[GGA-PBEsol] monoclinic HfO₂, W-for-Hf substitution, charge state +2: distance from W to O (the nearest O) = 1.88 Å, stretching force constant between W and O (the nearest O) = 14.8 eV/Å², distance from W to O (the 2nd nearest O) = 1.90 Å, stretching force constant between W and O (the 2nd nearest O) = 11.8 eV/Å², distance from W to O (the 3rd nearest O) = 1.99 Å, stretching force constant between W and O (the 3rd nearest O) = 7.7 eV/Å²